First-principles data

When substitutional Rh on the Ti site (Rh_Ti) in tetragonal SrTiO3 (I4/mcm) (charge 0, spin 1/2, about C1 symmetry, nucleus: Ti with 6 O at 1.87 to 2.04 Å, 3.95 Å from the atom with the most spin) is calculated with DFT-HSE06 (remark: hardly checked against measurements for such a metal; some of the distortion may be the host's own), the ⁴⁷Ti principal hyperfine coupling constant (smallest in magnitude) is 0.74 MHz, the ⁴⁷Ti principal hyperfine coupling constant (intermediate in magnitude) is 0.74 MHz, the ⁴⁷Ti principal hyperfine coupling constant (largest in magnitude) is 0.80 MHz and the core-polarization (CP) term of the ⁴⁷Ti contact hyperfine interaction is -0.16 MHz. When vanadium (V, which isn't a vacancy) on Ti's site in rutile TiO2 (P42/mnm) (charge 0, spin 1/2, about C2v symmetry, nucleus: Ti with 6 O at 1.90 to 2.01 Å, 2.92 Å from the atom with the most spin, mean of 2 alike) is calculated with DFT-HSE06 (remark: hardly checked against measurements for such a metal; its structure isn't quite that of the measured centre), the ⁴⁷Ti principal hyperfine coupling constant (smallest in magnitude) is -5.01 MHz, the ⁴⁷Ti principal hyperfine coupling constant (intermediate in magnitude) is -5.46 MHz, the ⁴⁷Ti principal hyperfine coupling constant (largest in magnitude) is -5.73 MHz and the core-polarization (CP) term of the ⁴⁷Ti contact hyperfine interaction is 0.19 MHz.